Relaxed structures from a DFT study of the reaction Ta(CH3)3Cl2* + H* → Ta(CH3)2Cl2* + CH4* on Si-terminated TaSi2(10-12) precovered with 13.8 H per nm²

They can include metastable forms and reference structures, such as a clean host or a free molecule. Learned potentials proposed many of the starting structures, and made any amorphous part.

A slab (H21Si60Ta27), relaxed in rev-vdW-DF2 with the first 45 atoms held:
108
Lattice="14.3049 0 0 -4.6427 10.6756 0 0 0 27.5" pbc="T T F"
Si 10.787 1.638 6
Si 6.519 2.264 6.038
Si -0.298 5.197 6
Si 9.74 5.822 6.038
Si 2.923 8.755 6
Si -1.344 9.381 6.038
Si 13.721 0.529 6.488
Si 2.636 4.087 6.488
Si 5.857 7.646 6.488
Ta 8.317 0.564 6.88
Si 4.068 1.101 6.86
Ta 11.538 4.123 6.88
Si 7.289 4.66 6.86
Ta 0.454 7.681 6.88
Si 10.509 8.218 6.86
Ta 0.257 3.004 7.31
Ta 3.478 6.563 7.31
Ta 6.698 10.121 7.31
Ta 1.67 0.107 7.74
Ta 4.891 3.665 7.74
Ta 8.112 7.224 7.74
Si 9.069 3.049 7.759
Si -2.015 6.607 7.759
Si 1.205 10.166 7.759
Si 12.182 1.921 8.132
Si 1.098 5.48 8.132
Si 4.319 9.038 8.132
Si 6.761 2.045 8.581
Si 2.493 2.671 8.62
Si 9.981 5.604 8.581
Si 5.714 6.229 8.62
Si -1.103 9.162 8.581
Si 8.935 9.788 8.62
Si 9.695 0.936 9.069
Si -1.389 4.494 9.069
Si 1.831 8.053 9.069
Si 0.042 1.508 9.442
Si 3.263 5.067 9.442
Si 6.483 8.625 9.442
Ta 4.291 0.971 9.461
Ta 7.512 4.53 9.461
Ta 10.733 8.088 9.461
Ta 10.536 3.411 9.891
Ta -0.548 6.97 9.891
Ta 2.672 10.528 9.891
Ta 11.954 0.508 10.305
Si 5.039 3.489 10.316
Ta 0.87 4.074 10.298
Si 8.243 7.02 10.312
Si -2.801 10.62 10.312
Ta 4.083 7.634 10.358
Si 8.177 2.276 10.686
Si 11.417 5.836 10.662
Si 0.315 9.414 10.68
Si 12.777 3.056 11.125
Si 1.678 6.63 11.131
Si 9.235 9.619 11.166
Si 4.924 10.155 11.201
Si 5.917 6.08 11.341
Si 2.711 2.469 11.408
Si 8.954 4.927 11.59
Si -2.192 8.48 11.632
Si 5.688 1.367 11.696
Ta 3.443 4.97 12.018
Ta 6.854 8.581 12.02
Ta 0.266 1.419 12.062
Si 10.379 1.942 12.095
Si -0.716 5.451 12.072
Si 2.541 9.003 12.12
Ta 3.395 0.159 12.433
Ta 6.611 3.775 12.359
Ta 9.721 7.371 12.486
Si 12.162 0.471 12.93
Ta 7.992 0.846 12.915
Si 1.057 3.966 12.922
Ta 11.147 4.44 12.905
Ta 0.044 7.966 12.86
Si 3.89 7.264 13.111
H 8.338 8.494 13.296
Si 4.308 2.962 13.408
Si 7.285 6.198 13.408
Si -3.73 10.001 13.409
Si 8.777 3.268 13.529
Si -2.277 6.809 13.469
Si 0.992 10.307 13.511
Si -1.257 2.897 13.557
H 5.919 8.641 13.655
H 0.877 1.116 13.761
H 3.95 4.672 13.751
Si 1.731 6.191 13.821
H 8.88 6.387 13.914
Si 5.509 10.25 13.916
H -2.151 10.128 13.958
H 4.298 0.496 14.117
H 5.872 3.455 14.061
H 10.671 7.619 14.137
H 8.768 1.782 14.42
H 9.861 4.046 14.445
H 11.81 5.455 14.439
H -1.202 7.568 14.425
H 0.847 8.872 14.405
H 6.734 0.373 14.463
H 4.511 7.489 14.455
H 3.84 2.663 14.797
H 6.738 6.5 14.775
H -4.207 9.827 14.819
H 2.046 5.889 15.269
H 5.824 10.025 15.379
